HSE06 gives Pd on In's site in InAl3P4 in P-43m (an ordered alloy) a shortest Pd–P bond length, q = -2 of 2.38 Å and a Pd dopant offset from the lattice site at q = -2 of 0.01 Å.